Simulation summary

formula; case; functional; remark; result
amorphous 1:2:1 indium-gallium-zinc oxide; "O atom (bonded to 2 In and 1 Ga; 2.54 Å from the defect) at an O vacancy (charge +2; the missing O was bonded to 1 In and 2 Ga; nearest metals In at 2.4 Å, Ga at 2.4 Å, Zn at 2.7 Å, Zn at 2.8 Å and Zn at 3.0 Å)"; HSE06 on r²SCAN geometries; "such values missed their lab check; a learned potential made the glass"; quadrupole coupling C_Q of ¹⁷O 6.15 MHz
indium zinc oxide (amorphous, 5 In per 1 Zn); "O atom (bonded to 3 In and 1 Zn; to 4 In and 1 Zn without the defect; 3.41 Å from the defect) at interstitial H (charge -1; as a hydroxyl; nearest metals In at 2.6 Å, In at 2.7 Å, In at 2.7 Å, In at 3.0 Å and In at 3.1 Å)"; HSE06 on r²SCAN geometries; "such values missed their lab check; a learned potential made the glass; it may ionize in a larger cell; metals trap two of the electrons, and in HSE06 such forms are almost never as stable as charge +1; includes a lasting rearrangement of the glass"; quadrupole coupling C_Q of ¹⁷O 3.41 MHz
amorphous 3:1:2 indium-gallium-zinc oxide; "O atom (bonded to 3 In and 1 Zn; 3.54 Å from the defect) at interstitial H (charge +1; as a hydroxyl; nearest metals In at 2.5 Å, Ga at 2.5 Å, In at 2.6 Å, In at 2.7 Å and Zn at 2.8 Å)"; LAK on r²SCAN geometries; "such values missed their lab check; a learned potential made the glass"; quadrupole coupling C_Q of ¹⁷O -2.50 MHz
amorphous In-Ga-Zn oxide (In:Ga:Zn = 1:3:6); "O atom (bonded to 1 Ga and 3 Zn; to 1 Ga and 2 Zn without the defect; 3.53 Å from the defect) at interstitial H (charge -1; as a hydroxyl; nearest metals Zn at 2.4 Å, In at 2.6 Å, Ga at 2.6 Å, Ga at 2.6 Å and Zn at 2.7 Å)"; LAK on r²SCAN geometries; "such values missed their lab check; a learned potential made the glass; metals trap two of the electrons, and in HSE06 such forms are almost never as stable as charge +1"; quadrupole coupling C_Q of ¹⁷O 1.75 MHz
indium zinc oxide (amorphous, 1 In per 1 Zn); "O atom (bonded to 2 In and 1 Zn; 3.63 Å from the defect) at an O vacancy holding one H (charge +1; as H on metal; the missing O was bonded to 3 In; nearest metals In at 1.9 Å, In at 2.3 Å, In at 2.6 Å, Zn at 3.3 Å and Zn at 3.3 Å)"; HSE06 on r²SCAN geometries; "such values missed their lab check; a learned potential made the glass; includes a lasting rearrangement of the glass"; quadrupole coupling C_Q of ¹⁷O 3.73 MHz
amorphous 4:1:1 indium-gallium-zinc oxide; "O atom (bonded to 4 In; 3.19 Å from the defect) at an O vacancy holding one H (charge +1; as H on metal; the missing O was bonded to 2 In, 1 Ga and 1 Zn; nearest metals Ga at 1.9 Å, In at 2.3 Å, Zn at 2.5 Å, In at 2.7 Å and In at 3.9 Å)"; HSE06 on r²SCAN geometries; "such values missed their lab check; a learned potential made the glass"; quadrupole coupling C_Q of ¹⁷O 2.09 MHz
amorphous 2:3:1 indium-gallium-zinc oxide; O atom (bonded to 3 In and 1 Zn at 1.95 to 2.21 Å), defect-free, quenched sample 4; LAK on r²SCAN geometries; "such values missed their lab check; a learned potential made the glass"; quadrupole coupling C_Q of ¹⁷O -1.16 MHz
amorphous In-Ga oxide (In:Ga = 1:2); "O atom (bonded to 1 In and 2 Ga; 1.59 Å from the defect) at interstitial H (charge -1; as a hydroxyl; nearest metals Ga at 2.5 Å, Ga at 2.5 Å, Ga at 2.5 Å, Ga at 2.6 Å and In at 2.8 Å)"; LAK on r²SCAN geometries; "such values missed their lab check; a learned potential made the glass; metals trap two of the electrons, and in HSE06 such forms are almost never as stable as charge +1; includes a lasting rearrangement of the glass"; quadrupole coupling C_Q of ¹⁷O -4.12 MHz
amorphous In-Ga-Zn oxide (In:Ga:Zn = 10:1:1); "O atom (bonded to 2 In and 1 Zn; 3.99 Å from the defect) at an O vacancy holding one H (charge -1; as H on metal; the missing O was bonded to 4 In; nearest metals In at 1.7 Å, In at 1.9 Å, In at 2.6 Å, In at 2.6 Å and In at 4.0 Å)"; LAK on r²SCAN geometries; "such values missed their lab check; a learned potential made the glass; it may ionize in a larger cell; metals trap two of the electrons, and in HSE06 such forms are almost never as stable as charge +1"; quadrupole coupling C_Q of ¹⁷O 2.67 MHz
amorphous In-Ga oxide (In:Ga = 1:1); "O atom (bonded to 2 In and 1 Ga; to 1 In and 2 Ga without the defect; 1.95 Å from the defect) at an O vacancy (charge +2; the missing O was bonded to 4 In; nearest metals In at 2.1 Å, In at 2.2 Å, In at 2.2 Å, In at 2.2 Å and Ga at 3.4 Å)"; HSE06 on r²SCAN geometries; "such values missed their lab check; a learned potential made the glass"; quadrupole coupling C_Q of ¹⁷O 5.19 MHz
amorphous Ga2O3; "O atom (bonded to 3 Ga; 3.58 Å from the defect) at an O vacancy (charge +2; the missing O was bonded to 3 Ga; nearest metals Ga at 1.7 Å, Ga at 2.1 Å, Ga at 2.8 Å, Ga at 3.1 Å and Ga at 3.6 Å)"; r2SCAN; "such values missed their lab check; a learned potential made the glass; includes a lasting rearrangement of the glass"; "quadrupole coupling C_Q of ¹⁷O 5.89 MHz; field-gradient asymmetry η 0.47"
amorphous InGaZnO4 generated with a cooling rate of 270 K/ps; "O atom (bonded to 1 In and 2 Ga; 2.39 Å from the defect) at an O vacancy with one H 3.0 Å away (charge -1; as H on metal; the missing O was bonded to 1 In, 1 Ga and 1 Zn; the metals nearest to the vacant site are Zn at 1.6 Å, In at 2.0 Å, Ga at 2.5 Å, Zn at 3.1 Å and Zn at 3.5 Å)"; HSE06 on r²SCAN geometries; "such values missed their lab check; a learned potential made the glass; it may ionize in a larger cell; metals trap two of the electrons, and in HSE06 such forms are almost never as stable as charge +1; includes a lasting rearrangement of the glass"; quadrupole coupling C_Q of ¹⁷O 6.19 MHz
amorphous 2:1:3 indium-gallium-zinc oxide; "O atom (bonded to 2 In, 1 Ga and 1 Zn; to 2 In and 1 Zn without the defect; 3.67 Å from the defect) at interstitial H (charge -1; as H on metal; nearest metals Zn at 1.5 Å, Zn at 1.8 Å, Zn at 1.9 Å, Zn at 2.9 Å and Zn at 3.4 Å)"; HSE06 on r²SCAN geometries; "such values missed their lab check; a learned potential made the glass; usually not the lowest form at this charge; includes a lasting rearrangement of the glass"; quadrupole coupling C_Q of ¹⁷O -1.23 MHz
gallium zinc oxide (amorphous, 1 Ga per 2 Zn); "O atom (bonded to 4 Zn; 3.32 Å from the defect) at interstitial H (charge -1; as H on metal; nearest metals Zn at 1.6 Å, Zn at 1.8 Å, Ga at 3.2 Å, Ga at 3.4 Å and Zn at 3.5 Å)"; r2SCAN; "such values missed their lab check; a learned potential made the glass; usually not the lowest form at this charge; includes a lasting rearrangement of the glass"; "quadrupole coupling C_Q of ¹⁷O 1.48 MHz; field-gradient asymmetry η 0.49"
amorphous Ga-Zn oxide (Ga:Zn = 1:1); "O atom (bonded to 1 Ga and 2 Zn; to 2 Ga and 1 Zn without the defect; 3.69 Å from the defect) at interstitial H (charge -1; as a hydroxyl; nearest metals Ga at 2.4 Å, Zn at 2.5 Å, Zn at 2.5 Å, Ga at 2.8 Å and Ga at 3.0 Å)"; LAK on r²SCAN geometries; "such values missed their lab check; a learned potential made the glass; metals trap two of the electrons"; quadrupole coupling C_Q of ¹⁷O -3.19 MHz
amorphous 1:4:1 indium-gallium-zinc oxide; "O atom (bonded to 3 Ga; 2.82 Å from the defect) at an O vacancy with one H 2.6 Å away (charge -1; as H on metal; the missing O was bonded to 1 In and 2 Ga; the metals nearest to the vacant site are Ga at 1.4 Å, In at 1.9 Å, Ga at 2.1 Å, Zn at 3.1 Å and Ga at 3.4 Å)"; r2SCAN; "such values missed their lab check; a learned potential made the glass; metals trap two of the electrons, and in HSE06 such forms are almost never as stable as charge +1"; "quadrupole coupling C_Q of ¹⁷O 4.77 MHz; field-gradient asymmetry η 0.77"
amorphous 1:1:4 indium-gallium-zinc oxide; "O atom (bonded to 2 Ga and 1 Zn; 2.88 Å from the defect) at an O vacancy (charge 0; the missing O was bonded to 1 Ga and 2 Zn; nearest metals Ga at 1.5 Å, Zn at 1.7 Å, Zn at 2.2 Å, Zn at 3.1 Å and Zn at 3.2 Å)"; r2SCAN; "such values missed their lab check; a learned potential made the glass"; "quadrupole coupling C_Q of ¹⁷O 4.69 MHz; field-gradient asymmetry η 0.79"
amorphous Ga-Zn oxide (Ga:Zn = 2:1); "O atom (bonded to 2 Ga and 1 Zn; 3.18 Å from the defect) at interstitial H (charge -1; as H on metal; nearest metals Ga at 1.5 Å, Ga at 2.6 Å, Ga at 2.8 Å, Ga at 3.1 Å and Zn at 3.1 Å)"; LAK on r²SCAN geometries; "such values missed their lab check; a learned potential made the glass; usually not the lowest form at this charge; includes a lasting rearrangement of the glass"; quadrupole coupling C_Q of ¹⁷O 4.17 MHz
indium zinc oxide (amorphous, 2 In per 1 Zn); O atom (bonded to 4 In at 2.11 to 2.25 Å), defect-free, quenched sample 3; r²SCAN with semicore states; "such values missed their lab check; a learned potential made the glass"; quadrupole coupling C_Q of ¹⁷O -1.94 MHz
indium zinc oxide (amorphous, 1 In per 5 Zn); "O atom (bonded to 1 In and 3 Zn; 3.51 Å from the defect) at an O vacancy holding one H (charge +1; as H on metal; the missing O was bonded to 2 In and 1 Zn; nearest metals Zn at 2.0 Å, In at 2.1 Å, In at 2.5 Å, Zn at 2.8 Å and Zn at 3.2 Å)"; HSE06 on r²SCAN geometries; "such values missed their lab check; a learned potential made the glass"; quadrupole coupling C_Q of ¹⁷O -2.53 MHz
amorphous Ga-Zn oxide (Ga:Zn = 1:5); "O atom (bonded to 1 Ga and 2 Zn; 3.95 Å from the defect) at interstitial H (charge +1; as a hydroxyl; nearest metals Zn at 2.4 Å, Zn at 2.4 Å, Zn at 2.5 Å, Zn at 2.6 Å and Zn at 2.8 Å)"; LAK on r²SCAN geometries; "such values missed their lab check; a learned potential made the glass; includes a lasting rearrangement of the glass"; quadrupole coupling C_Q of ¹⁷O 4.17 MHz
indium gallium oxide (amorphous, 2 In per 1 Ga); "O atom (bonded to 3 In and 1 Ga; 3.71 Å from the defect) at an O vacancy holding one H (charge -1; as H on metal; the missing O was bonded to 2 In and 1 Ga; nearest metals In at 1.6 Å, Ga at 1.8 Å, In at 2.2 Å, In at 3.5 Å and In at 3.5 Å)"; r2SCAN; "such values missed their lab check; a learned potential made the glass; it may ionize in a larger cell; metals trap two of the electrons, and in HSE06 such forms are almost never as stable as charge +1"; "quadrupole coupling C_Q of ¹⁷O 1.90 MHz; field-gradient asymmetry η 0.07"
amorphous 5:1:6 indium-gallium-zinc oxide; "O atom (bonded to 4 In; 2.99 Å from the defect) at an O vacancy holding one H (charge -1; as H on metal; the missing O was bonded to 2 In and 2 Zn; nearest metals Zn at 2.0 Å, In at 2.0 Å, Zn at 2.2 Å, In at 2.4 Å and Zn at 3.1 Å)"; HSE06 on r²SCAN geometries; "such values missed their lab check; a learned potential made the glass; it may ionize in a larger cell; metals trap two of the electrons, and in HSE06 such forms are almost never as stable as charge +1"; quadrupole coupling C_Q of ¹⁷O -4.09 MHz
indium gallium oxide (amorphous, 3 In per 1 Ga); "O atom (bonded to 3 In; to 3 In and 1 Ga without the defect; 3.20 Å from the defect) at an O vacancy (charge +2; the missing O was bonded to 2 In and 2 Ga; nearest metals Ga at 2.2 Å, Ga at 2.3 Å, In at 2.3 Å, In at 2.4 Å and Ga at 3.6 Å)"; r2SCAN; "such values missed their lab check; a learned potential made the glass"; "quadrupole coupling C_Q of ¹⁷O 4.61 MHz; field-gradient asymmetry η 0.41"
amorphous 2:1:2 indium-gallium-zinc oxide; O atom (bonded to 1 In, 1 Ga and 1 Zn at 1.86 to 2.08 Å), defect-free, quenched sample 5; LAK on r²SCAN geometries; "such values missed their lab check; a learned potential made the glass"; quadrupole coupling C_Q of ¹⁷O 5.48 MHz
amorphous In-Ga oxide (In:Ga = 1:5); "O atom (bonded to 1 In and 2 Ga; 3.45 Å from the defect) at an O vacancy holding one H (charge +1; as H on metal; the missing O was bonded to 1 In and 2 Ga; nearest metals Ga at 1.7 Å, Ga at 1.8 Å, In at 2.6 Å, Ga at 3.3 Å and In at 3.7 Å)"; HSE06 on r²SCAN geometries; "such values missed their lab check; a learned potential made the glass"; quadrupole coupling C_Q of ¹⁷O 3.90 MHz
amorphous 3:2:1 indium-gallium-zinc oxide; "O atom (bonded to 3 In and 1 Ga; 3.08 Å from the defect) at an O vacancy (charge 0; the missing O was bonded to 3 In and 1 Ga; nearest metals Ga at 1.6 Å, In at 2.0 Å, In at 2.6 Å, In at 2.6 Å and In at 3.6 Å)"; HSE06 on r²SCAN geometries; "such values missed their lab check; a learned potential made the glass"; quadrupole coupling C_Q of ¹⁷O -2.39 MHz
amorphous In-Ga-Zn oxide (In:Ga:Zn = 3:1:1); "O atom (bonded to 3 In and 1 Ga; 2.88 Å from the defect) at an O vacancy holding one H (charge -1; as H on metal; the missing O was bonded to 2 In and 2 Zn; nearest metals Zn at 1.9 Å, In at 2.2 Å, In at 2.3 Å, Zn at 2.3 Å and Zn at 3.0 Å)"; r2SCAN; "such values missed their lab check; a learned potential made the glass; it may ionize in a larger cell; metals trap two of the electrons, and in HSE06 such forms are almost never as stable as charge +1"; "quadrupole coupling C_Q of ¹⁷O -1.55 MHz; field-gradient asymmetry η 0.46"
amorphous In-Zn oxide (In:Zn = 1:2); "O atom (bonded to 1 In and 3 Zn; 3.39 Å from the defect) at interstitial H (charge +1; as a hydroxyl; nearest metals Zn at 2.2 Å, Zn at 2.5 Å, In at 2.6 Å, In at 2.6 Å and In at 2.8 Å)"; HSE06 on r²SCAN geometries; "such values missed their lab check; a learned potential made the glass"; quadrupole coupling C_Q of ¹⁷O 1.94 MHz
gallium zinc oxide (amorphous, 5 Ga per 1 Zn); "O atom (bonded to 3 Ga; 2.63 Å from the defect) at an O vacancy holding two H (charge +2; as one H on metal and a hydroxyl; the missing O was bonded to 3 Ga; nearest metals Ga at 1.6 Å, Ga at 2.6 Å, Ga at 3.0 Å, Ga at 3.3 Å and Ga at 3.3 Å)"; r2SCAN; "such values missed their lab check; a learned potential made the glass"; "quadrupole coupling C_Q of ¹⁷O 5.46 MHz; field-gradient asymmetry η 0.30"
amorphous In-Ga-Zn oxide (In:Ga:Zn = 1:1:2); O atom (bonded to 1 In and 2 Ga at 1.87 to 2.11 Å), defect-free, quenched sample 7; LAK on r²SCAN geometries; "such values missed their lab check; a learned potential made the glass"; quadrupole coupling C_Q of ¹⁷O 5.98 MHz
indium zinc oxide (amorphous, 1 In per 3 Zn); "O atom (bonded to 3 In and 1 Zn; 2.92 Å from the defect) at interstitial H (charge +1; as a hydroxyl; nearest metals Zn at 2.3 Å, Zn at 2.5 Å, In at 2.8 Å, In at 2.8 Å and In at 3.0 Å)"; LAK on r²SCAN geometries; "such values missed their lab check; a learned potential made the glass; includes a lasting rearrangement of the glass"; quadrupole coupling C_Q of ¹⁷O -3.02 MHz